* amorphous ternary oxide containing gallium and zinc in a mole ratio of 2 to 1, O atom (bonded to 2 Ga and 1 Zn; 1.63 Å from the defect) at an O vacancy with one H 3.4 Å away (charge +1; as H on metal; the missing O was bonded to 2 Ga and 1 Zn; the metals nearest to the vacant site are Ga at 1.7 Å, Ga at 2.0 Å, Zn at 2.1 Å, Ga at 3.3 Å and Zn at 3.4 Å): HSE06 on r²SCAN geometries (remark: such values missed their lab check; a learned potential made the glass) ¹⁷O quadrupole coupling C_Q (eQV_zz/h) 5.85 MHz
* amorphous indium gallium zinc oxide with an atomic ratio of In:Ga:Zn = 4:2:3, O atom (bonded to 3 In; to 3 In and 1 Zn without the defect; 2.91 Å from the defect) at interstitial H (charge -1; as a hydroxyl; nearest metals Zn at 2.4 Å, In at 2.7 Å, In at 2.8 Å, In at 2.8 Å and Ga at 3.4 Å): LAK on r²SCAN geometries (remark: such values missed their lab check; a learned potential made the glass; it may ionize in a larger cell; metals trap two of the electrons, and in HSE06 such forms are almost never as stable as charge +1; includes a lasting rearrangement of the glass) ¹⁷O quadrupole coupling C_Q (eQV_zz/h) 3.46 MHz
* amorphous In-Ga oxide (In:Ga = 2:1), O atom (bonded to 2 In and 1 Ga at 1.85 to 2.11 Å), defect-free, quenched sample 6: r²SCAN with semicore states (remark: such values missed their lab check; a learned potential made the glass) ¹⁷O quadrupole coupling C_Q (eQV_zz/h) 5.33 MHz
* amorphous indium gallium zinc oxide with an atomic ratio of In:Ga:Zn = 1:3:6, O atom (bonded to 1 In, 1 Ga and 1 Zn; 3.00 Å from the defect) at an O vacancy holding one H (charge +1; as H on metal; the missing O was bonded to 1 Ga and 3 Zn; nearest metals Zn at 1.8 Å, Zn at 1.8 Å, Zn at 2.7 Å, Zn at 2.9 Å and Ga at 2.9 Å): r2SCAN (remark: such values missed their lab check; a learned potential made the glass; includes a lasting rearrangement of the glass) ¹⁷O quadrupole coupling C_Q (eQV_zz/h) 4.37 MHz, EFG tensor asymmetry 0.66
* amorphous indium gallium zinc oxide with an atomic ratio of In:Ga:Zn = 1:4:1, O atom (bonded to 1 In, 1 Ga and 1 Zn; 3.13 Å from the defect) at an O vacancy holding two H (charge +2; as one H on metal and a hydroxyl; the missing O was bonded to 1 In, 1 Ga and 1 Zn; nearest metals Ga at 2.1 Å, Zn at 2.2 Å, In at 2.7 Å, Ga at 2.8 Å and Zn at 3.1 Å): LAK on r²SCAN geometries (remark: such values missed their lab check; a learned potential made the glass) ¹⁷O quadrupole coupling C_Q (eQV_zz/h) 5.14 MHz
* amorphous Ga-Zn oxide (Ga:Zn = 5:1), O atom (bonded to 2 Ga and 1 Zn at 1.83 to 1.98 Å), defect-free, quenched sample 5: LAK on r²SCAN geometries (remark: such values missed their lab check; a learned potential made the glass) ¹⁷O quadrupole coupling C_Q (eQV_zz/h) 5.16 MHz
* amorphous ternary oxide containing indium and zinc in a mole ratio of 2 to 1, O atom (bonded to 2 In and 2 Zn; 2.93 Å from the defect) at an O vacancy holding one H (charge +1; as H on metal; the missing O was bonded to 4 In; nearest metals In at 2.1 Å, In at 2.2 Å, In at 2.4 Å, In at 2.8 Å and Zn at 3.7 Å): HSE06 on r²SCAN geometries (remark: such values missed their lab check; a learned potential made the glass; the structure isn't a minimum in HSE06) ¹⁷O quadrupole coupling C_Q (eQV_zz/h) 4.18 MHz
* amorphous indium gallium zinc oxide with an atomic ratio of In:Ga:Zn = 5:1:6, O atom (bonded to 3 In and 1 Zn at 2.06 to 2.35 Å), sample 5, generated by quenching, no defect introduced: r²SCAN with semicore states (remark: such values missed their lab check; a learned potential made the glass) ¹⁷O quadrupole coupling C_Q (eQV_zz/h) 3.15 MHz
* amorphous indium gallium zinc oxide with an atomic ratio of In:Ga:Zn = 1:1:2, O atom (bonded to 1 In and 2 Ga; 2.87 Å from the defect) at interstitial H (charge +1; as a hydroxyl; nearest metals In at 2.7 Å, In at 2.8 Å, Zn at 2.9 Å, Zn at 2.9 Å and Ga at 3.1 Å): LAK on r²SCAN geometries (remark: such values missed their lab check; a learned potential made the glass) ¹⁷O quadrupole coupling C_Q (eQV_zz/h) 5.84 MHz
* amorphous In-Ga-Zn oxide (In:Ga:Zn = 3:1:2), O atom (bonded to 4 In; 2.70 Å from the defect) at interstitial H (charge +1; as a hydroxyl; nearest metals Ga at 2.3 Å, In at 2.7 Å, In at 2.7 Å, In at 2.9 Å and In at 2.9 Å): HSE06 on r²SCAN geometries (remark: such values missed their lab check; a learned potential made the glass; includes a lasting rearrangement of the glass) ¹⁷O quadrupole coupling C_Q (eQV_zz/h) 4.68 MHz
* amorphous Ga-Zn oxide (Ga:Zn = 1:2), O atom (bonded to 4 Zn; 3.69 Å from the defect) at an O vacancy holding two H (charge +2; as one H on metal and a hydroxyl; the missing O was bonded to 1 Ga and 3 Zn; nearest metals Ga at 1.7 Å, Zn at 2.3 Å, Zn at 2.8 Å, Zn at 3.0 Å and Zn at 3.4 Å): LAK on r²SCAN geometries (remark: such values missed their lab check; a learned potential made the glass) ¹⁷O quadrupole coupling C_Q (eQV_zz/h) 2.62 MHz
* amorphous ternary oxide containing indium and gallium in a mole ratio of 1 to 5, O atom (bonded to 1 In and 3 Ga; to 1 In and 2 Ga without the defect; 3.96 Å from the defect) at interstitial H (charge -1; as H on metal; nearest metals Ga at 1.5 Å, Ga at 2.6 Å, Ga at 2.7 Å, In at 2.8 Å and Ga at 3.1 Å): LAK on r²SCAN geometries (remark: such values missed their lab check; a learned potential made the glass; usually not the lowest form at this charge; includes a lasting rearrangement of the glass; the sign means little, as η is near 1) ¹⁷O quadrupole coupling C_Q (eQV_zz/h) -2.88 MHz
* amorphous In-Ga-Zn oxide (In:Ga:Zn = 5:1:3), O atom (bonded to 3 In; 3.78 Å from the defect) at interstitial H (charge +1; as a hydroxyl; nearest metals Zn at 2.4 Å, Ga at 2.4 Å, In at 2.4 Å, In at 2.5 Å and Zn at 2.6 Å): r2SCAN (remark: such values missed their lab check; a learned potential made the glass) ¹⁷O quadrupole coupling C_Q (eQV_zz/h) 4.50 MHz, EFG tensor asymmetry 0.86
* amorphous indium gallium zinc oxide with an atomic ratio of In:Ga:Zn = 3:1:1, O atom (bonded to 2 In and 1 Zn at 1.93 to 2.11 Å), sample 8, generated by quenching, no defect introduced: r²SCAN with semicore states (remark: such values missed their lab check; a learned potential made the glass) ¹⁷O quadrupole coupling C_Q (eQV_zz/h) 4.12 MHz
* amorphous ternary oxide containing gallium and zinc in a mole ratio of 1 to 1, O atom (bonded to 1 Ga and 2 Zn; 3.08 Å from the defect) at an O vacancy (charge 0; the missing O was bonded to 1 Ga and 3 Zn; nearest metals Zn at 1.6 Å, Ga at 1.6 Å, Zn at 1.8 Å, Ga at 3.0 Å and Zn at 3.0 Å): HSE06 on r²SCAN geometries (remark: such values missed their lab check; a learned potential made the glass) ¹⁷O quadrupole coupling C_Q (eQV_zz/h) -6.05 MHz
* amorphous In-Ga-Zn oxide (In:Ga:Zn = 3:2:1), O atom (bonded to 1 In, 1 Ga and 1 Zn; to 1 In, 1 Ga and 2 Zn without the defect; 2.74 Å from the defect) at an O vacancy (charge +2; the missing O was bonded to 3 In; nearest metals In at 2.0 Å, In at 2.3 Å, In at 2.4 Å, Ga at 3.1 Å and Ga at 3.4 Å): HSE06 on r²SCAN geometries (remark: such values missed their lab check; a learned potential made the glass) ¹⁷O quadrupole coupling C_Q (eQV_zz/h) 5.41 MHz
* amorphous ternary oxide containing indium and gallium in a mole ratio of 1 to 1, O atom (bonded to 1 In and 2 Ga; 2.92 Å from the defect) at an O vacancy with one H 2.1 Å away (charge -1; as H on metal; the missing O was bonded to 1 In and 2 Ga; the metals nearest to the vacant site are Ga at 1.4 Å, In at 1.7 Å, Ga at 2.5 Å, Ga at 3.4 Å and Ga at 3.4 Å): r2SCAN (remark: such values missed their lab check; a learned potential made the glass; the structure isn't a minimum in HSE06; metals trap two of the electrons, and in HSE06 such forms are almost never as stable as charge +1; the sign means little, as η is near 1) ¹⁷O quadrupole coupling C_Q (eQV_zz/h) -3.65 MHz, EFG tensor asymmetry 0.99
* amorphous indium gallium zinc oxide with an atomic ratio of In:Ga:Zn = 2:1:3, O atom (bonded to 2 In, 1 Ga and 1 Zn; 3.05 Å from the defect) at an O vacancy (charge +2; the missing O was bonded to 2 In and 2 Zn; nearest metals In at 2.3 Å, In at 2.6 Å, Zn at 2.7 Å, Zn at 3.0 Å and Zn at 3.1 Å): LAK on r²SCAN geometries (remark: such values missed their lab check; a learned potential made the glass) ¹⁷O quadrupole coupling C_Q (eQV_zz/h) -2.90 MHz
* amorphous ternary oxide containing indium and zinc in a mole ratio of 1 to 2, O atom (bonded to 1 In and 3 Zn; 3.91 Å from the defect) at interstitial H (charge -1; as a hydroxyl; nearest metals Zn at 2.3 Å, In at 2.4 Å, Zn at 2.5 Å, Zn at 2.6 Å and In at 3.1 Å): LAK on r²SCAN geometries (remark: such values missed their lab check; a learned potential made the glass; it may ionize in a larger cell; metals trap two of the electrons, and in HSE06 such forms are almost never as stable as charge +1; includes a lasting rearrangement of the glass; the sign means little, as η is near 1) ¹⁷O quadrupole coupling C_Q (eQV_zz/h) -2.31 MHz
* amorphous In-Ga oxide (In:Ga = 1:2), O atom (bonded to 3 In and 1 Ga; to 2 In and 1 Ga without the defect; 3.14 Å from the defect) at interstitial H (charge -1; as a hydroxyl; nearest metals Ga at 2.5 Å, Ga at 2.5 Å, Ga at 2.5 Å, Ga at 2.6 Å and In at 2.8 Å): r2SCAN (remark: such values missed their lab check; a learned potential made the glass; metals trap two of the electrons, and in HSE06 such forms are almost never as stable as charge +1; includes a lasting rearrangement of the glass) ¹⁷O quadrupole coupling C_Q (eQV_zz/h) -1.23 MHz, EFG tensor asymmetry 0.54
* amorphous In-Ga-Zn oxide (In:Ga:Zn = 1:3:2), O atom (bonded to 1 In, 1 Ga and 1 Zn; 3.76 Å from the defect) at interstitial H (charge +1; as a hydroxyl; nearest metals Ga at 2.4 Å, Zn at 2.6 Å, In at 3.0 Å, Ga at 3.1 Å and Zn at 3.3 Å): HSE06 on r²SCAN geometries (remark: such values missed their lab check; a learned potential made the glass) ¹⁷O quadrupole coupling C_Q (eQV_zz/h) 6.16 MHz
* amorphous ternary oxide containing indium and gallium in a mole ratio of 3 to 1, O atom (bonded to 4 In; 3.28 Å from the defect) at an O vacancy holding one H (charge +1; as H on metal; the missing O was bonded to 3 In and 1 Ga; nearest metals In at 2.0 Å, In at 2.1 Å, Ga at 2.1 Å, In at 2.7 Å and Ga at 3.7 Å): LAK on r²SCAN geometries (remark: such values missed their lab check; a learned potential made the glass) ¹⁷O quadrupole coupling C_Q (eQV_zz/h) -3.14 MHz
* amorphous Ga2O3, O atom (bonded to 3 Ga; 3.67 Å from the defect) at interstitial H (charge +1; as a hydroxyl; nearest metals Ga at 2.5 Å, Ga at 2.5 Å, Ga at 2.7 Å, Ga at 2.9 Å and Ga at 3.1 Å): LAK on r²SCAN geometries (remark: such values missed their lab check; a learned potential made the glass) ¹⁷O quadrupole coupling C_Q (eQV_zz/h) 5.37 MHz
* amorphous ternary oxide containing gallium and zinc in a mole ratio of 1 to 5, O atom (bonded to 1 Ga and 2 Zn at 1.82 to 1.96 Å) (the higher in coupling of 2 such), sample 7, generated by quenching, no defect introduced: r²SCAN with semicore states (remark: such values missed their lab check; a learned potential made the glass) ¹⁷O quadrupole coupling C_Q (eQV_zz/h) 5.25 MHz
* amorphous indium gallium zinc oxide with an atomic ratio of In:Ga:Zn = 2:1:2, O atom (bonded to 3 In and 1 Ga; 3.29 Å from the defect) at an O vacancy (charge 0; the missing O was bonded to 2 In and 1 Ga; nearest metals In at 1.5 Å, In at 2.0 Å, Ga at 2.1 Å, Ga at 3.2 Å and Zn at 3.4 Å): HSE06 on r²SCAN geometries (remark: such values missed their lab check; a learned potential made the glass) ¹⁷O quadrupole coupling C_Q (eQV_zz/h) 3.37 MHz
* amorphous ternary oxide containing indium and zinc in a mole ratio of 1 to 3, O atom (bonded to 1 In and 3 Zn; 2.17 Å from the defect) at an O vacancy holding two H (charge +2; as one H on metal and a hydroxyl; the missing O was bonded to 1 In and 3 Zn; nearest metals In at 1.9 Å, Zn at 2.2 Å, Zn at 2.2 Å, Zn at 2.3 Å and In at 3.3 Å): r2SCAN (remark: such values missed their lab check; a learned potential made the glass) ¹⁷O quadrupole coupling C_Q (eQV_zz/h) -1.99 MHz, EFG tensor asymmetry 0.35
* amorphous InGaZnO4, O atom (bonded to 1 Ga and 2 Zn; 3.58 Å from the defect) at interstitial H (charge -1; as H on metal; nearest metals Ga at 1.7 Å, Zn at 1.7 Å, Zn at 2.7 Å, Ga at 3.3 Å and Ga at 3.3 Å): r2SCAN (remark: such values missed their lab check; a learned potential made the glass; usually not the lowest form at this charge; includes a lasting rearrangement of the glass) ¹⁷O quadrupole coupling C_Q (eQV_zz/h) 5.49 MHz, EFG tensor asymmetry 0.34
* amorphous In-Zn oxide (In:Zn = 5:1), O atom (bonded to 2 In and 1 Zn; to 3 In and 1 Zn without the defect; 2.92 Å from the defect) at interstitial H (charge -1; as H on metal; nearest metals Zn at 1.7 Å, In at 2.2 Å, In at 2.4 Å, Zn at 3.1 Å and In at 3.1 Å): HSE06 on r²SCAN geometries (remark: such values missed their lab check; a learned potential made the glass; usually not the lowest form at this charge; includes a lasting rearrangement of the glass; the sign means little, as η is near 1) ¹⁷O quadrupole coupling C_Q (eQV_zz/h) 5.48 MHz
* amorphous indium gallium zinc oxide with an atomic ratio of In:Ga:Zn = 1:2:1, O atom (bonded to 2 In and 2 Zn; 3.44 Å from the defect) at interstitial H (charge -1; as H on metal; nearest metals In at 1.7 Å, Ga at 2.5 Å, Ga at 3.1 Å, Ga at 3.1 Å and In at 3.2 Å): r2SCAN (remark: such values missed their lab check; a learned potential made the glass; usually not the lowest form at this charge) ¹⁷O quadrupole coupling C_Q (eQV_zz/h) 1.70 MHz, EFG tensor asymmetry 0.49